Simulation summary

- pyrochlore Dy$_{2}$Pt$_{2}$O$_{7}$: PBE0, of the electrons alone, at long wavelengths birefringence 0.000, refractive index 2.374
- AlGeTe$_{3}$ (No. 162): r²SCAN, of the electrons alone, at long wavelengths birefringence 1.026, refractive index 3.212
- KV$_{3}$O$_{7}$ (No. 12): HSE06, on the structure from r²SCAN, of the electrons alone, at long wavelengths birefringence 0.665, refractive index 2.205
- beta-Bi$_{2}$Ti$_{4}$O$_{11}$: HSE06, of the electrons alone, at long wavelengths birefringence 0.166, refractive index 2.356
- Ca$_{3}$Al$_{2}$O$_{6}$ (No. 139): PBE0, of the electrons alone, at long wavelengths birefringence 0.021, refractive index 1.796 [measured: Ca3Al2O6 (phase not stated): refractive index 1.71 (at 589 nm, cubic)]
- Al5Sb3Te3 (Pmm2): r²SCANh, of the electrons alone, at long wavelengths birefringence 0.009, refractive index 2.835
- Ca$_{3}$In$_{2}$O$_{6}$ (No. 26): r²SCAN, of the electrons alone, at long wavelengths birefringence 0.049, refractive index 1.975
- defect chalcopyrite ZnGa$_{2}$Te$_{4}$: r²SCAN, of the electrons alone, at long wavelengths birefringence 0.032, refractive index 2.988